DFT results

reaction Mo(CH2CHCH2)Cp(CO)2* → Mo(CH2CHCH2)(CO)2* + (Cp)* on Mo(110) precovered with 1.1 (Cp) per nm², supercell area of 1.75 nm²; rev-vdW-DF2 (remark: the saddle has no imaginary mode on a rigid slab; a lower path may have been missed; DFT didn't follow the whole path); Mo-C distance in the transition state (breaking bond): 2.52 Å; net Bader charge on the adsorbate in the transition state: -3.32 e; zero-point correction to the forward barrier: -0.13 eV